Formula, Symmetry, Case, Theory, Remark, Result
diamond-cubic germanium, -, "C–Bi complex (CGe–BiGe), lowest-energy configuration for each charge state", r2SCAN, -, "lowest principal value of the elastic dipole tensor for q = +1, EF = E_VBM (positive = expansive) -4.3 eV; P2 (principal elastic dipole components ordered P1 ≤ P2 ≤ P3, positive = expansive), q = +1, EF = E_VBM -4.3 eV; largest principal elastic dipole component, q = +1, Fermi level referenced to and set at the VBM (positive sign for lattice dilation) -1.9 eV"
Al(N(CH3)2)2(acac) on Al/Ru-terminated RuAl(110), -, acac: acetylacetonate, detailed balance with unit sticking on rev-vdW-DF2, this method missed its lab check on binding energies, log10 of the thermal desorption rate constant k_des in s⁻¹ at 200 °C -8.7; log10 of the thermal desorption rate constant k_des in s⁻¹ at 300 °C -3.2; log10 of the thermal desorption rate constant k_des in s⁻¹ at 400 °C 0.6
interstitial Ir in amorphous AlN, -, "-1 charge state, Fermi level at the middle of the gap, averaged over supercells using the most stable site in each", r2SCAN, not checked against measurements; a learned potential made the glass, solution energy referenced to bulk Ir 2.32 eV; dissolution energy with respect to a free Ir atom -4.78 eV
Cu (copper), "Fm-3m, #225", "substitutional-interstitial V-O pair (V on the Cu site), supercell of 108 sites, pair distance 4.09 Å, 1 shared host neighbour, O with 6 neighbouring Cu", r2SCAN, -, minimum O-Cu distance 1.95 Å